| compound | symmetry | system | method | vacuum work function [eV] |
|---|---|---|---|---|
| Ta8W | I4/mmm | (310) surface | DFT-PBEsol | 4.12 |
| Zr₅PdSb₃ | P6₃/mcm | (112̄2) slab | DFT-r2SCAN | 3.82 |
| La₂IrCu₃ | R3̄m | (011̄5) slab | DFT-r2SCAN | 2.94 |
| ScHfOs₂ | Fm3̄m | (2 1 0) slab | DFT-r2SCAN | 3.94 |
| Sc₅In | Cmmm | (1 0 0) slab | DFT-r2SCAN | 3.32 |
| NaAu4Cd2 | I4/mmm | (103) surface | DFT-r2SCAN | 4.06 |
| SrAu₂In₂ | Pnma | (0 1 2) slab | DFT-r2SCAN | 3.46 |
| Sc₂ZrN | Immm | (0 0 1) slab | r2SCAN+rVV10 | 3.35 |
| Rh₃Zn₂Sb | P3̄m1 | (101̄2) slab | DFT-r2SCAN | 4.76 |
| Ti₉O₂N₄ | P3̄c1 | (101̄3) slab | DFT-r2SCAN | 3.19 |
| CrCoGa₂ | Fm3̄m | (2 1 0) slab | DFT-r2SCAN | 4.41 |
| Sn₄P₃ | R3̄m | (0001) slab | DFT-r2SCAN | 4.61 |
| AgSn₂Se₃ | C2/m | (1 1 1̄) slab | r2SCAN+rVV10 | 4.73 |
| La₂InTe | P4/mmm | (2 1 2) slab | DFT-r2SCAN | 3.16 |
| V₅GeSi₂ | I4/mcm | (3 1 0) slab | DFT-r2SCAN | 4.31 |
| CeNi₂Si₂ | I4/mmm | (0 0 1) slab | DFT-r2SCAN | 2.33 |